{"formula": "gas-phase electron-impact dissociative ionization TiF(NH2) + e⁻ → NH2⁺ + TiF + 2e⁻", "xc": "ωB97M-V//ωB97X-D3(BJ)", "remark": "not checked against measurements", "thermochemical threshold Eth(0 K) [eV]": 15.11}
{"formula": "the gas-phase dissociative ionization e⁻ + Si(NMe2)2(OEt) → Si(NMe2)(OEt) + NMe2⁺ + 2 e⁻", "xc": "B2GP-PLYP-D3(BJ)//ωB97X-D3(BJ)", "remark": "not checked against measurements; a ground state's spin is unsure; the ion is taken intact, though it has a lower isomer", "thermochemical threshold Eth(0 K) [eV]": 10.70}
{"formula": "the gas-phase ion-pair formation e⁻ + nOctSH → CH3CH2CH2CH2CH2CH2CH2CH2S⁺ (rearranged) + H⁻ + e⁻", "case": "parent molecule: 1-octanethiol", "xc": "r²SCAN-D4//ωB97X-D3(BJ)", "remark": "not checked against measurements", "thermochemical threshold Eth(0 K) [eV]": 9.33}
{"formula": "gas-phase dissociative electron attachment e⁻ + Al(OiPr)2 → Al(OiPr) + OiPr⁻", "xc": "r²SCAN-D4//ωB97X-D3(BJ)", "remark": "not checked against measurements", "thermochemical threshold Eth(0 K) [eV]": 1.22}
{"formula": "gas-phase dissociative ionization e⁻ + Al(iBu)2 → Al(iBu)⁺ + iBu + 2 e⁻", "xc": "B2GP-PLYP-D3(BJ)//ωB97X-D3(BJ)", "remark": "not checked against measurements", "thermochemical threshold Eth(0 K) [eV]": 8.90}
{"formula": "ionizing electron–Ir(N2) collision yielding N2⁺ + Ir + 2e in the gas phase", "xc": "ωB97M-V//ωB97X-D3(BJ)", "remark": "not checked against measurements", "thermochemical threshold Eth(0 K) [eV]": 16.77}
{"formula": "the gas-phase ion-pair formation e⁻ + GaMe3(PH3) → GaMe2(PH3)⁺ + CH3⁻ + e⁻", "xc": "ωB97M-V//ωB97X-D3(BJ)", "remark": "not checked against measurements", "thermochemical threshold Eth(0 K) [eV]": 8.39}
{"formula": "gas-phase dissociative ionization e⁻ + Ti(NMe2)3 → Ti(NMe2)2 + NMe2⁺ + 2 e⁻", "xc": "ωB97M-V//ωB97X-D3(BJ)", "remark": "not checked against measurements; a ground state's spin is unsure; the ion is taken intact, though it has a lower isomer", "thermochemical threshold Eth(0 K) [eV]": 12.39}
{"formula": "the gas-phase dissociative electron attachment e⁻ + AlCl2(NMe2) → AlCl(NMe2) + Cl⁻", "xc": "PBE0-D3(BJ)//ωB97X-D3(BJ)", "remark": "not checked against measurements", "thermochemical threshold Eth(0 K) [eV]": 1.44}
{"formula": "reaction Pt(C2H4)(CO)3(g) + e⁻ → Pt(CO)3⁺(g) + C2H4(g) + 2e⁻", "xc": "ωB97M-V//ωB97X-D3(BJ)", "remark": "not checked against measurements", "thermochemical threshold Eth(0 K) [eV]": 8.74}
{"formula": "gas-phase ion-pair formation e⁻ + HfMe(OMe) → HfMe⁺ + OCH3⁻ + e⁻", "xc": "PBE0-D3(BJ)//ωB97X-D3(BJ)", "remark": "not checked against measurements", "thermochemical threshold Eth(0 K) [eV]": 9.95}
{"formula": "gas-phase ion-pair formation e⁻ + GaMe2Et → GaMeEt⁺ + CH3⁻ + e⁻", "xc": "B2GP-PLYP-D3(BJ)//ωB97X-D3(BJ)", "remark": "not checked against measurements", "thermochemical threshold Eth(0 K) [eV]": 9.00}